Simulation summary

Within r2SCAN+rVV10, CaPb2US6 [P21/c] is found to have a nearest neighbours (U–S) of 2.55 Å, a nearest neighbours (Ca–S) of 2.77 Å and a nearest neighbours (Pb–S) of 2.82 Å.

Ta5NbW4 [P4/mmm] was studied in r²SCAN, where its nearest neighbours (Ta–W) equals 2.78 Å and its nearest neighbours (Ta–Nb) equals 2.86 Å.

Na₂MnV₂Se₆ [C2/m] was studied in r²SCAN, where its nearest neighbours (V–Se) equals 2.48 Å, its nearest neighbours (Mn–Se) equals 2.50 Å and its nearest neighbours (Na–Se) equals 2.92 Å.

Ca₆Au₃N [P2₁/c] was studied in r²SCAN, where its nearest neighbours (Ca–N) equals 2.41 Å and its nearest neighbours (Ca–Au) equals 2.91 Å.

Ca₅MnBr₁₂ [C2/m] was studied in r2SCAN+U+rVV10, where its nearest neighbours (Mn–Br) equals 2.73 Å and its nearest neighbours (Ca–Br) equals 2.88 Å.

Within r2SCAN+rVV10, NaTl₂InBr₄ [P2/m] is found to have a nearest neighbours (Na–Br) of 3.04 Å, a nearest neighbours (In–Br) of 3.21 Å and a nearest neighbours (Tl–Br) of 3.23 Å.

Within r²SCAN, La₂TiIr₃Ge₄ [P4̄m2] is found to have a nearest neighbours (Ir–Ge) of 2.49 Å, a nearest neighbours (Ti–Ge) of 2.60 Å and a nearest neighbours (La–Ge) of 3.26 Å.

TiSb [P2₁3] was studied in r²SCAN, where its nearest neighbours (Ti–Sb) equals 2.79 Å.